Within revPBE, the (11-20) surface of InScNBi in P3m1, #156 (3.6 Å thin film) (remark: doubtful: the cells may differ in a second way, such as a distortion that only some of them made, so their differences needn't come from the stated change) is found to have a workfunction of 3.60 eV.

Experiment gives Ni (Fm-3m) a work function of 4.96 eV (average value). Within LDA, the (0001) surface of hcp Ni in P63/mmc (8.0 Å film) is found to have a workfunction of 5.52 eV.